First-principles data

a (100)-oriented LaOsGe3 surface (No. 107) (17.7 Å film) was studied in DFT (r2SCAN), where its density of states within about 0.2 eV of the Fermi energy equals 0.394 states/eV per atom.
Ru5Pt4 (No. 139) was studied in DFT (LDA), where its density of states within about 0.2 eV of the Fermi energy equals 0.909 states/eV per atom.
a (100)-oriented SrRh2Ga2 surface (No. 129) (4.3 Å film) was studied in optB88-vdW (remark: doubtful), where its density of states within about 0.2 eV of the Fermi energy equals 0.414 states/eV per atom.
Within DFT (PBEsol), Ti2CSb (No. 166) is found to have a density of states within about 0.2 eV of the Fermi energy of 0.840 states/eV per atom and a Fermi-surface average of v_F of 3.833 10⁵ m/s.
Within DFT (PBEsol), the (100) surface of LaRhAgGa2 (P4/nmm) (8.6 Å film) is found to have a density of states within about 0.2 eV of the Fermi energy of 0.714 states/eV per atom.
Within r2SCAN+SOC, a (010)-oriented Y2Rh2Zn surface (No. 15) (8.0 Å film) is found to have a density of states within about 0.2 eV of the Fermi energy of 0.556 states/eV per atom.
Within hybrid DFT (HSE06), a (110)-oriented TiTa2Nb2 surface (No. 12) (4.3 Å film) is found to have a density of states within about 0.2 eV of the Fermi energy of 0.919 states/eV per atom.
Within DFT (r2SCAN), a (110)-oriented inverse Heusler Mn2CoGa surface (No. 216) (6.0 Å film) is found to have a density of states within about 0.2 eV of the Fermi energy of 0.500 states/eV per atom, a spin polarisation of the electronic states near the Fermi level of -3.20 % and a largest local spin magnetic moment μ_spin of 3.976 Bohr magnetons.
The (11-20) surface of TaNiCu (P-6m2) (10.3 Å film) was studied in rMS-RPBEl, where its density of states within about 0.2 eV of the Fermi energy equals 0.894 states/eV per atom.
Within DFT (LDA), a (010)-oriented NiAgCu2Al6 surface (No. 8) (4.1 Å film) (remark: doubtful) is found to have a density of states within about 0.2 eV of the Fermi energy of 0.431 states/eV per atom.
a (100)-oriented ScIrGa surface (No. 62) (9.5 Å film) was studied in optB86b-vdW, where its density of states within about 0.2 eV of the Fermi energy equals 0.652 states/eV per atom.
Within hybrid DFT (HSE06), a (001)-oriented film of AuBi (about 12 Å thick, with Pd for the outermost Au) (remark: doubtful) is found to have a density of states within about 0.2 eV of the Fermi energy of 0.460 states/eV per atom.
Co3Pt2Ni4 (No. 12) was studied in DFT (PBEsol), where its density of states within about 0.2 eV of the Fermi energy equals 1.185 states/eV per atom, its spin polarisation of the electronic states near the Fermi level equals -70.41 %, its G_VRH equals 109.1 GPa, its modulus of elasticity (Hill average) equals 284.6 GPa, its largest local spin magnetic moment μ_spin equals 1.783 Bohr magnetons and its ν_VRH equals 0.304.
Within OFR2, Nb2WCN2 (P-6m2) is found to have a density of states within about 0.2 eV of the Fermi energy of 0.261 states/eV per atom.
a (001)-oriented Ba3CaMg surface (No. 63) (9.3 Å film) was studied in DFT (r2SCAN), where its density of states within about 0.2 eV of the Fermi energy equals 1.537 states/eV per atom.
a (010)-oriented CrGa2Sb2 surface (No. 72) (5.8 Å film) was studied in TASK, where its density of states within about 0.2 eV of the Fermi energy equals 0.292 states/eV per atom and its largest local spin magnetic moment μ_spin equals 3.450 Bohr magnetons.
a (11-20)-oriented NiTeS2 surface (No. 166) (6.8 Å film) was studied in DFT (r2SCAN), where its density of states within about 0.2 eV of the Fermi energy equals 0.643 states/eV per atom.
Sc4HfN4 (No. 166) was studied in HSE03, where its density of states within about 0.2 eV of the Fermi energy equals 0.300 states/eV per atom.
a (010)-oriented Zr3Ir2NiZnAl2 surface (No. 38) (18.3 Å film) was studied in DFT (PBEsol), where its density of states within about 0.2 eV of the Fermi energy equals 0.681 states/eV per atom.
a (11-20)-oriented Fe3Co5 surface (No. 156) (6.1 Å film) was studied in DFT (r2SCAN) (remark: doubtful: the cells may differ in a second way, such as a distortion that only some of them made, so their differences needn't come from the stated change), where its density of states within about 0.2 eV of the Fermi energy equals 0.699 states/eV per atom, its spin polarisation of the electronic states near the Fermi level equals -64.90 % and its largest local spin magnetic moment μ_spin equals 3.238 Bohr magnetons.
Within optB88-vdW, a (101)-oriented film of TaRu3Ge2 (about 11 Å thick (on the ordered crystal's own axes), with Ni for the outermost Ru) is found to have a density of states within about 0.2 eV of the Fermi energy of 0.587 states/eV per atom.
Within r2SCAN+SOC, a (10-10)-oriented Pd6SnSb2 surface (No. 189) (19.3 Å film) is found to have a density of states within about 0.2 eV of the Fermi energy of 0.352 states/eV per atom.
orthorhombic ruthenium diboride was studied in r2SCAN+rVV10, where its density of states within about 0.2 eV of the Fermi energy equals 0.193 states/eV per atom.
Within DFT (LDA), a (101)-oriented YCu4Al2 surface (No. 139) (7.9 Å film) (remark: doubtful) is found to have a density of states within about 0.2 eV of the Fermi energy of 0.367 states/eV per atom.
a (10-10)-oriented Ti2CuAl3 surface (No. 194) (13.3 Å film) was studied in DFT (r2SCAN), where its density of states within about 0.2 eV of the Fermi energy equals 0.548 states/eV per atom, its spin polarisation of the electronic states near the Fermi level equals -26.22 % and its largest local spin magnetic moment μ_spin equals 0.866 Bohr magnetons.
a (001)-oriented PdNi2P surface (No. 63) (13.0 Å film) was studied in hybrid DFT (HSE06), where its density of states within about 0.2 eV of the Fermi energy equals 0.341 states/eV per atom.
a (100)-oriented NiCu2Al surface (No. 119) (7.2 Å film) was studied in r2SCAN+rVV10 (remark: doubtful), where its density of states within about 0.2 eV of the Fermi energy equals 0.389 states/eV per atom.
Within TASK, the (100) surface of MnAg3S4 (I-42m) (14.0 Å film) is found to have a density of states within about 0.2 eV of the Fermi energy of 0.366 states/eV per atom, a spin polarisation of the electronic states near the Fermi level of 84.50 % and a largest local spin magnetic moment μ_spin of 3.439 Bohr magnetons.
a (001)-oriented TiTa surface (No. 129) (12.9 Å film) was studied in DFT (r2SCAN), where its density of states within about 0.2 eV of the Fermi energy equals 1.544 states/eV per atom.
Within BEEF-vdW, a (110)-oriented film of Ti3TaNb (about 10 Å thick (on the ordered crystal's own axes), with Hf for the outermost Nb) is found to have a density of states within about 0.2 eV of the Fermi energy of 1.620 states/eV per atom.
Within hybrid DFT (HSE06), the (10-10) surface of Hf2Fe3Sn (P63/mmc) (4.4 Å film) is found to have a density of states within about 0.2 eV of the Fermi energy of 0.399 states/eV per atom, a spin polarisation of the electronic states near the Fermi level of 23.41 % and a largest local spin magnetic moment μ_spin of 2.934 Bohr magnetons.
Within HSE12s, a (10-10)-oriented Rh2NiIn3 surface (No. 164) (11.6 Å film) is found to have a density of states within about 0.2 eV of the Fermi energy of 0.387 states/eV per atom.